Calculated properties

1. zinc-blende GaP (F-43m), Si-Si pair (Si_Ga–Si_Ga), charge +1, spin 1/2, about C2v symmetry, nucleus: Ga with 4 P at 2.35 to 2.39 Å, 3.78 Å from the atom with the most spin, mean of 4 alike: HSE06 (remark: the isotropic part lacks core polarization) ⁶⁹Ga isotropic hyperfine coupling 15.3 MHz, b(⁶⁹Ga) (axial hf term, A∥ = a + 2b) -0.64 MHz
2. wurtzite GaN, Al-Fe pair (Al_Ga–Fe_Ga), charge 0, spin 5/2, about C1 symmetry, nucleus: Ga with 4 N at 1.95 Å, 3.2 Å from the atom with the most spin: PBEsol on HSE06 geometries (remark: the isotropic part lacks core polarization) ⁶⁹Ga isotropic hyperfine coupling 10.3 MHz, b(⁶⁹Ga) (axial hf term, A∥ = a + 2b) 1.18 MHz
3. zinc-blende GaAs (F-43m), Si on As's site next to a vacancy of As, charge +1, spin 1/2, about Cs symmetry, nucleus: Ga with 3 As at 2.40 Å, 4.34 Å from the atom with the most spin, mean of 2 alike: PBEsol on HSE06 geometries (remark: this charge is never the stable one; the isotropic part lacks core polarization) ⁶⁹Ga isotropic hyperfine coupling 17.6 MHz, b(⁶⁹Ga) (axial hf term, A∥ = a + 2b) 15.2 MHz
4. beta-Ga2O3 (C2/m), Zr-O pair (Zr_Ga–O_i), charge 0, spin 1/2, on the Ga site with 6 O at a mean 2.00 Å, about C1 symmetry, nucleus: Ga with 6 O at 1.86 to 2.18 Å, 3.35 Å from the atom with the most spin: PBEsol on HSE06 geometries (remark: this charge is never the stable one; the isotropic part lacks core polarization) ⁶⁹Ga isotropic hyperfine coupling -28.9 MHz, b(⁶⁹Ga) (axial hf term, A∥ = a + 2b) 1.09 MHz
5. 4H-SiC, Ga-Sc pair (Ga_Si–Sc_Si), 4H polytype, charge -1, spin 1/2, on the hexagonal site of Si and the quasi-cubic site of Si, about Cs symmetry, nucleus: Ga with 4 C at 1.98 to 2.00 Å, part of the defect, 2.0 Å from the atom with the most spin: r2SCAN on HSE06 geometries (remark: the isotropic part lacks core polarization; in a test radical the isotropic part was over 25% off the all-electron value) ⁶⁹Ga isotropic hyperfine coupling -85.3 MHz, b(⁶⁹Ga) (axial hf term, A∥ = a + 2b) 3.87 MHz
6. cassiterite (SnO2), Ga-Ta pair (Ga_Sn–Ta_Sn), charge +1, spin 1/2, about Cs symmetry, nucleus: Ga with 5 O at 1.94 to 2.16 Å, part of the defect, 2.16 Å from the atom with the most spin: DD-PBE0 on HSE06 geometries (remark: the isotropic part lacks core polarization) ⁶⁹Ga isotropic hyperfine coupling -34.7 MHz, b(⁶⁹Ga) (axial hf term, A∥ = a + 2b) 0.80 MHz
7. InGaZnO4 (P2/m), Re substituting for Ga, Ga and Zn ordered in rows, charge +1, spin 3/2, about C1 symmetry, nucleus: Ga with 4 O at 1.88 to 1.92 Å, 3.18 Å from the atom with the most spin: HSE06 (remark: the isotropic part lacks core polarization) ⁶⁹Ga isotropic hyperfine coupling 49.6 MHz, b(⁶⁹Ga) (axial hf term, A∥ = a + 2b) 1.66 MHz